* monoclinic hafnia in P21/c, #14, Fe_{i}, charge +1, spin 3/2, about Ci symmetry, nucleus: O with 4 Hf at 2.16 to 2.26 Å, 3.11 Å from the atom with the most spin, mean of 2 alike: r2SCAN on HSE06 geometries (remark: in a test radical the isotropic part was over 25% off the all-electron value) ¹⁷O Fermi contact term 1.69 MHz, anisotropic part b of the ¹⁷O hyperfine interaction (A∥ = a_iso + 2b) -0.13 MHz